Calculated properties

At the r2SCAN with HSE06 band edges level, a S-site vacancy (V_S) in Cu3NbS2Se2 (space group Cmm2) (in the growth that favours it most) shows an E_f(q = +2, E_F = E_VBM) of 2.54 eV, an E_f(q = +1, E_F = E_VBM) of 2.26 eV, an E_f(q = 0, E_F = E_VBM) of 3.26 eV, an E_f(q = -1, E_F = E_VBM) of 5.29 eV and an E_f(q = -2, E_F = E_VBM) of 7.97 eV.

According to r2SCAN+rVV10, the (010) surface plane of K2Na(CO3)(HCO3)·2H2O (space group Pnma) (top layer K, then O) has an average surface stress (f_xx + f_yy)/2 (positive in tension) of 0.2 N/m.